Simulation summary

P21/c Ca3WO6(10-1) on P-4m2 HgCdTe2(100) [zincblende (110)] by r2SCAN+rVV10 with HSE06 band edges → valence band offset Ev(Ca₃WO₆) − Ev(HgCdTe₂) -2.76 eV, conduction band offset Ec(Ca₃WO₆) − Ec(HgCdTe₂) 1.42 eV
Mo₃Ge/O-terminated diamond(001) by r2SCAN → interface energy E_int -1.36 J/m2
InGaN₂(100) [wurtzite (11-20)]/CuAlS₂(101) interface by r2SCAN+rVV10 → work of separation W_sep 1.39 J/m2, d_min (film–substrate) 1.84 angstrom, interface dipole -0.91 eV
Cmc21 Cs2S3(010) on I-42m Cu2ZnGeSe4(001) by r2SCAN+rVV10 with HSE06 band edges → valence band offset Ev(Cs₂S₃) − Ev(Cu₂ZnGeSe₄) 0.04 eV, conduction band offset Ec(Cs₂S₃) − Ec(Cu₂ZnGeSe₄) 1.66 eV
ReB₂(10−10)–K(110) interface by r2SCAN+rVV10 → work of separation W_sep 1.43 J/m2, effective work of adhesion min(W_sep, 2γ_metal) 0.26 J/m2, θc 0 deg, interface distance d_int 2.66 angstrom
monoclinic HfZrO₄(001) [ferroelectric hafnia (100)]/Ge₄As₂Te₇(0001) heterojunction by r2SCAN+rVV10 with HSE06 band edges → valence band offset Ev(HfZrO₄) − Ev(Ge₄As₂Te₇) -4.21 eV, conduction band offset Ec(HfZrO₄) − Ec(Ge₄As₂Te₇) 1.35 eV
Ta₆S(001)/Ca₂SiO₄(100) interface by r2SCAN+rVV10 → d_min (film–substrate) 2.08 angstrom, interface dipole 2.96 eV
CaF₂(111)–Pt(001) interface by r2SCAN+rVV10 with HSE06 band edges → Ec − EF at the interface 4.79 eV
V-terminated V₃Si(001)–W(110) interface by r2SCAN+rVV10 → work of separation W_sep 4.82 J/m2, effective work of adhesion min(W_sep, 2γ_metal) 4.82 J/m2, θc 77 deg, interface distance d_int 1.76 angstrom
Mg-on-Ga or Mg-on-In substitutional defect at the interface of In₀.₂₅Ga₀.₇₅As on (001) GaAs, 1.56×10¹⁴ atoms/cm² by r2SCAN → segregation energy from bulk GaAs -0.25 eV, segregation energy from bulk In₀.₂₅Ga₀.₇₅As 0.06 eV, partition energy in In₀.₂₅Ga₀.₇₅As relative to GaAs -0.30 eV
Bi₂O₂Te(112)/RbNdS₂(0001) heterojunction by r2SCAN+rVV10 with HSE06 band edges (remark: 4f levels left out) → valence band offset Ev(Bi₂O₂Te) − Ev(RbNdS₂) 0.49 eV
P63/mmc MnAs(10-10) on I41/amd BaCu2O2(001) by r2SCAN+rVV10 with HSE06 band edges (remark: this method failed a lab check: a barrier's change between two metals on one substrate) → Ec − EF at the interface 1.44 eV, EF − Ev at the interface 1.15 eV
BiO₂(100)/InGa₃N₄(010) [wurtzite (11-20)] heterojunction by r2SCAN+rVV10 with HSE06 band edges → valence band offset Ev(BiO₂) − Ev(InGa₃N₄) -1.46 eV, conduction band offset Ec(BiO₂) − Ec(InGa₃N₄) -1.34 eV
F-43m GaP(100) on P-421m BaSe3(001) by r2SCAN+rVV10 with HSE06 band edges → valence band offset Ev(GaP) − Ev(BaSe₃) 0.48 eV, conduction band offset Ec(GaP) − Ec(BaSe₃) 0.83 eV
NiSi₂/Si(111), with Ge segregated at the interface by r2SCAN → interface energy E_int 0.36 J/m2
NaYS₂(0001)/PtF₄(110) interface by r2SCAN+rVV10 → work of separation W_sep 1.01 J/m2, d_min (film–substrate) 2.23 angstrom, interface dipole -5.31 eV